DFT results

a-InGaZnO4 (cooling rate 270 K/ps), O atom (bonded to 2 Ga and 1 Zn; 3.08 Å from the defect) at an O vacancy holding two H (charge 0; as two H on metals; the missing O was bonded to 3 Zn; nearest metals Zn at 1.6 Å, Zn at 2.1 Å, Zn at 2.3 Å, Zn at 3.1 Å and In at 3.7 Å) by HSE06 on r2SCAN geometries (remark: such values missed their lab check; a learned potential made the glass) → C_Q(¹⁷O) 4.64 MHz
am-Ga2O3, O atom (bonded to 3 Ga at 1.86 to 1.96 Å), pristine structure from quench run 2 by LAK on r2SCAN geometries (remark: such values missed their lab check; a learned potential made the glass) → C_Q(¹⁷O) 4.91 MHz
a-InGaZnO (In:Ga:Zn = 5:1:3), O atom (bonded to 1 In, 1 Ga and 1 Zn; 1.89 Å from the defect) at an O vacancy holding two H (charge +2; as one H on metal and a hydroxyl; the missing O was bonded to 3 In and 1 Ga; nearest metals Ga at 1.8 Å, In at 2.3 Å, In at 2.3 Å, In at 2.3 Å and In at 3.5 Å) by LAK on r2SCAN geometries (remark: such values missed their lab check; a learned potential made the glass) → C_Q(¹⁷O) 4.40 MHz
amorphous Ga-Zn oxide (Ga:Zn = 2:1), O atom (bonded to 1 Ga and 2 Zn; to 1 Ga and 3 Zn without the defect; 2.58 Å from the defect) at interstitial H (charge +1; as a hydroxyl; nearest metals Ga at 2.4 Å, Ga at 2.5 Å, Zn at 2.8 Å, Zn at 2.9 Å and Zn at 3.3 Å) by LAK on r2SCAN geometries (remark: such values missed their lab check; a learned potential made the glass; includes a lasting rearrangement of the glass) → C_Q(¹⁷O) 4.75 MHz
a-InGaZnO (In:Ga:Zn = 1:1:2), O atom (bonded to 3 In; 2.70 Å from the defect) at an O vacancy holding two H (charge 0; as two H on metals; the missing O was bonded to 3 In and 1 Zn; nearest metals In at 2.1 Å, Zn at 2.3 Å, In at 2.5 Å, In at 2.6 Å and Zn at 3.4 Å) by LAK on r2SCAN geometries (remark: such values missed their lab check; a learned potential made the glass; includes a lasting rearrangement of the glass) → C_Q(¹⁷O) 1.96 MHz
a-InGaZnO (In:Ga:Zn = 1:2:1), O atom (neighbours Ga at 1.86 Å (which has 5 O), Zn at 1.95 Å (4 O), In at 2.08 Å (5 O); 3.62 Å from the defect) at an O vacancy holding one H (charge -1; as H on metal; the missing O was bonded to 1 In, 2 Ga and 1 Zn; nearest metals Zn at 1.8 Å, In at 2.2 Å, Ga at 2.4 Å, Ga at 3.1 Å and Zn at 3.4 Å) by LAK on r2SCAN geometries (remark: such values missed their lab check; a learned potential made the glass; it may ionize in a larger cell; metals trap two of the electrons, and in HSE06 such forms are almost never as stable as charge +1) → C_Q(¹⁷O) 3.86 MHz, asymmetry η_Q of the quadrupole coupling tensor 0.24
a-In-Zn-O (cation ratio In:Zn = 1:5), O atom (bonded to 1 In and 2 Zn at 1.88 to 2.09 Å), pristine structure from quench run 1 by HSE06 on r2SCAN geometries (remark: such values missed their lab check; a learned potential made the glass) → C_Q(¹⁷O) 4.02 MHz
a-InGaZnO (In:Ga:Zn = 1:4:1), O atom (bonded to 2 Ga and 1 Zn; 3.52 Å from the defect) at interstitial H (charge +1; as a hydroxyl; nearest metals Ga at 2.5 Å, Ga at 2.5 Å, Ga at 2.7 Å, Ga at 2.7 Å and Ga at 2.8 Å) by HSE06 on r2SCAN geometries (remark: such values missed their lab check; a learned potential made the glass) → C_Q(¹⁷O) 5.73 MHz